{"formula": "Mo2KF6", "sg": "I-4m2", "xc": "r²SCAN+U", "magnetic moment [μ_B/atom]": 0.00}
{"formula": "ReAc2NaO6", "sg": "Fm-3m", "xc": "r²SCAN", "formation energy [eV per atom]": -2.71}
{"formula": "TcCrCl6", "sg": "R3", "xc": "r²SCAN+U", "cell volume per atom [Å^3/atom]": 24.2}
{"formula": "KUOF5", "sg": "I4mm", "xc": "HSE06", "calculated Eg^dir [eV]": 4.78}
{"formula": "KMnBr3", "sg": "Pnma", "xc": "r²SCAN+U", "calculated density [g cm⁻³]": 3.82, "E_hull (compound itself excluded from the hull) [meV per atom]": -10, "observed": "density 3.85 g/cm³ (NH4CdCl3 type, powder, 298 K, pycnometry)"}
{"formula": "Ag2TeSe", "sg": "Pca21", "xc": "PBE", "calculated band-gap energy [eV]": 0.26}
{"formula": "Li7AlSi2", "sg": "P21/m", "xc": "PBE", "cell volume per atom [Å^3/atom]": 14.9}
{"formula": "Ir2OsNb", "sg": "P4/mmm", "case": "(101)-oriented surface", "xc": "r²SCAN", "workfunction [eV]": 4.52}
{"formula": "Sr4FeO5", "sg": "Immm", "xc": "r²SCAN+U", "formation energy [eV per atom]": -2.75}
{"formula": "CsH (caesium hydride)", "sg": "Cmme", "xc": "HSE06", "calculated Eg^dir [eV]": 3.54, "observed": "CsH (Fm-3m): band gap 4.4 eV (at zero pressure)"}
{"formula": "SrAgTeF", "sg": "P4/nmm", "xc": "HSE06", "calculated Eg^dir [eV]": 2.19, "calculated density [g cm⁻³]": 6.20, "E_hull (compound itself excluded from the hull) [meV per atom]": -5}
{"formula": "KOs(PO4)2", "sg": "C2/m", "xc": "r²SCAN", "formation energy [eV per atom]": -2.01}